DFT results

Ba2AgAuAs2 [P-6m2] by GGA-PBEsol => elastic stiffness c33 71.99 GPa, elastic stiffness c44 29.58 GPa, Poisson's ratio (Voigt–Reuss–Hill average) 0.251, longitudinal wave velocity of the polycrystalline aggregate 3.651 km/s, v$_t$ (polycrystal) 2.106 km/s, Debye temperature (elastic) 233.2 K
hexagonal Au1 Cu1 Li2 Te2 [P-6m2] by GGA-PBEsol => elastic stiffness c33 32.07 GPa, elastic stiffness c44 2.97 GPa, Poisson's ratio (Voigt–Reuss–Hill average) 0.415